r²SCAN predicts that Cu3NbSe2S2 (Cmm2) (+0.5% biaxial strain in the (001) plane) has a direction-averaged hole mass mh (harmonic mean) of 0.694 m_e, a strain energy of 0.254 meV atom⁻¹ and a half-trace of the in-plane stress tensor (compression negative) of 0.534 GPa. WC gives BaSrHf2O6 (Fm-3m) (remark: doubtful) a direction-averaged hole mass mh (harmonic mean) of 1.196 m_e. r2SCAN+D3(BJ) predicts that In4Ga4SSe7 (Pm) (+1.2% uniaxial strain along [010]) has a direction-averaged hole mass mh (harmonic mean) of 0.262 m_e, a strain energy of 0.815 meV atom⁻¹ and a uniaxial tensile stress (negative in compression) of 0.874 GPa. revPBE predicts that LaOI (P4/nmm) has a direction-averaged hole mass mh (harmonic mean) of 0.685 m_e. GGA-PBE predicts that anatase TiO2 (I4_1/amd) has a direction-averaged hole mass mh (harmonic mean) of 1.478 m_e. Measurements on TiO2 (I41/amd) find a hole mass of 0.8 m_e (anatase). PW91 gives andalusite (Al2SiO5) a direction-averaged hole mass mh (harmonic mean) of 2.966 m_e. GGA-PBEsol predicts that Cs4CaPb3Br12 (Im-3m) has a direction-averaged hole mass mh (harmonic mean) of 0.262 m_e. PBE+D3(BJ) gives Cd3Pb5O8 (Imm2) (remark: doubtful) a direction-averaged hole mass mh (harmonic mean) of 2.548 m_e.